Q: What does r2SCAN+rVV10 give for BaAgBi3 (Pmn21)?
A: The V/N is 32.6 A^3/atom.

Task: estimate the r2SCAN+rVV10 result for Y2PtSb (Amm2).
Answer: Bader partial charge averaged over Y sites 1.72 e, Bader partial charge averaged over Pt sites -1.98 e and Bader partial charge averaged over Sb sites -1.47 e

Q: What does r2SCAN+rVV10 give for K2MoO2S2 (C2/c)?
A: The first-order pressure coefficient of the electronic gap is -110 meV/GPa, the computed band-gap deformation potential dE_g/d ln V is 2.22 eV, the computed change in the smallest direct energy gap per unit volumetric strain is 1.22 eV and the bulk modulus (K) is 20.1 GPa.

Q: What does r2SCAN+rVV10 give for KSr2AcSe4 (P2/m)?
A: The mean Bader basin volume V_Bader of K is 20.0 Å^3, the mean Bader basin volume V_Bader of Sr is 19.8 Å^3, the mean Bader basin volume V_Bader of Ac is 26.4 Å^3 and the mean Bader basin volume V_Bader of Se is 41.7 Å^3.

Q: What does r2SCAN give for ordered Ba0.875Sr0.0625Ca0.0625 (P4/mmm)?
A: The logarithmic volume derivative of the magnetic moment is 0.28 and the bulk modulus (K) is 9.1 GPa.

Task: estimate the r2SCAN+rVV10 result for Ag2AlTeSe4 (P1).
Answer: intensity reflection coefficient at 450 nm 35 %, intensity reflection coefficient at 550 nm 35 %, intensity reflection coefficient at 633 nm 31 % and intensity reflection coefficient at 650 nm 31 %

Q: What does r2SCAN give for ScRuCuAl (Pmmm)?
A: The Re(ε) at 633 nm is 2.7 and the optical dielectric constant (imaginary part, 633 nm) is 16.

Task: estimate the r2SCAN+U+rVV10 result for LiV2F10·2H2O (P1).
Answer: hole mass mh along the layers 6.4 mₑ, valence band DOS mass 6.5 mₑ, effective valence band density of states (300 K) 4.1e+20 per cm³, E(VB) − E(VB−1) in the spin channel of the valence-band maximum 2.14 eV and separation of the valence-band edges of the two spin channels 2.23 eV

Q: What does r2SCAN+U give for K2FeAlB2P4O16(OH)2 (P1)?
A: The maximum integrated spin magnetization within an atomic sphere is 4.05 Bohr magnetons.

Q: What does r2SCAN give for CaSc2MgAu4 (R-3m)?
A: The Re(ε) at 633 nm is -5.2 and the optical dielectric constant (imaginary part, 633 nm) is 11.

Q: What does r2SCAN give for La3RuAu2 (Cmmm)?
A: The spectral extent of optical hyperbolicity is 0.00 eV and the ⟨ε2^inter⟩ (800–2500 nm) is 33.

Task: estimate the r2SCAN+rVV10 result for MnGaCr2Te6 (R3).
Answer: EF-referenced center of mass of the occupied Cr 3d partial DOS -2.37 eV, n(Te 5s) per atom summed over filled states 1.8, EF-referenced center of mass of the occupied Te 5s partial DOS -11.42 eV, n(Te 5p) per atom summed over filled states 4.4 and EF-referenced center of mass of the occupied Te 5p partial DOS -2.95 eV